Compound & Symmetry & Method & Remark & Result \\
\hline
SrMgIr$_2$Si & P4/nmm & r2SCAN meta-GGA & metallic, and in good metals electrons carry most of the heat & electronic part of the thermal conductivity at 300 K derived from the electrical resistivity via the W–F law 60 W/m·K; Pugh ratio (K/G) 1.94; v$_l$ 4.67 km/s; speed of sound (transverse waves) 2.59 km/s; average speed of sound 2.88 km/s; Θ$_D$ 323 K; amorphous limit of the lattice thermal conductivity 0.78 W/m·K \\
VCrRh$_2$ & P4/mmm & r2SCAN meta-GGA & - & volume 13.5 Å3/atom \\
CaRh$_2$In$_2$ & P4/mbm & r2SCAN meta-GGA & - & unscreened plasma energy of the conduction electrons 4.18 eV; first (lowest) plasmon energy 11.83 eV; localised surface plasmon Q factor (−ε$_1$/ε$_2$) for 633 nm light 0.07; solar absorptance at zero transmittance 48 %; visible transmittance T$_{vis}$ at a film thickness of 10 nm 34 %; hyperbolic bandwidth 0.00 eV \\
ZnMnHfS$_4$ & Imma & r2SCAN meta-GGA & - & centre of gravity of the occupied S 3p states with respect to the Fermi energy -3.54 eV \\
Na$_3$Li$_3$V$_2$F$_{12}$ & R$\bar{3}$c & r2SCAN+U & - & net magnetic moment μ 0.20 μ_B/atom \\
LaCo$_3$Si$_7$ & R$\bar{3}$c & r2SCAN meta-GGA & - & volume-normalized absorption cross section of a small nanosphere in water (400–700 nm) 7.4 μm²/μm³; volume-normalized absorption cross section of a small nanosphere in water (700–1350 nm) 2.9 μm²/μm³ \\
Nb$_4$Mo$_3$Rh & Pmmm & r2SCAN meta-GGA & - & average atomic basin volume of niobium from Bader analysis 14.6 Å^3; average atomic basin volume of molybdenum from Bader analysis 18.0 Å^3; average atomic basin volume of rhodium from Bader analysis 19.4 Å^3 \\
Mg3ZnO4 & Pm-3m & r2SCAN meta-GGA & - & effective mass of electrons 0.31 m0 \\